Computed values

| formula | space group | case | theory | remark | ΔH$_{f}$ [eV per atom] |
|---|---|---|---|---|---|
| TiTa2W8 | C2/m | - | HSE06 | - | -0.1 |
| InAlO3 | Pm-3m | - | SevenNet-0 (machine-learned potential) | - | -1.9 |
| InGaAlTe4 | P-421m | P-4 order with 33% unlike pairs | HSE06 | doubtful: it includes the strain energy of another functional's geometry | -0.4 |
| Ti$_{4}$InAs$_{3}$ | #194 | - | MACE-MPA-0 (machine-learned potential) | - | -0.7 |
| Co$_{2}$Pd$_{3}$Ni$_{2}$ | #160 | - | r2SCAN | doubtful: it includes the strain energy of another functional's geometry | 0.1 |
| Sn6Pb2TeSe7 | I4/mmm | - | PBEsol | - | -0.4 |
| AgInAl$_{2}$O$_{4}$ | #187 | - | r2SCAN | - | -2.3 |
| Li$_{3}$Sn | #225 | - | PBEsol | - | -0.4 |
| PbH$_{4}$ | #217 | - | RPA@r2SCAN | - | 0.6 |
| WZnAl2 | I-4m2 | - | SevenNet-0 (machine-learned potential) | - | -0.1 |
| ScPt$_{2}$Au | #123 | - | LAK | - | -0.9 |
| FeNiGa2 | P4/mmm | - | PBEsol | - | -0.3 |
| RuPt$_{4}$Ni$_{3}$ | #139 | - | BEEF-vdW | doubtful | 0.0 |
| Ca$_{3}$V$_{2}$O$_{7}$ | #139 | - | HSE06 | doubtful: it includes the strain energy of another functional's geometry | -2.8 |
| Ag2Te3 | Immm | - | r2SCAN+SOC | - | 0.0 |
| KPbF$_{3}$ | #221 | - | PBEsol+SOC | doubtful: it includes the strain energy of another functional's geometry | -2.4 |